With r²SCAN, we obtain for interstitial copper (Cu<sub>i</sub>) diffusion in BN (#216) (zinc-blende, 1+ charge state) a ΔE<sub>m</sub> for 3D migration of 0.52 eV.

Calculations on the neutral V<sub>O</sub> defect in Sc<sub>2</sub>Mn<sub>2</sub>O<sub>7</sub> (#227) (site 48f at 0.34 0.12 0.12, O-rich) with r2SCAN+U yield a change in total magnetization of 2 Bohr magnetons.